| crystal | space group | functional | energy of mixing from HgSe and BeSe in the F-43m structure [meV/atom] |
|---|---|---|---|
| Be₃HgSe₄ | P4̄3m, no. 215 | PET-OMat-S (machine-learned potential) | 96.12 |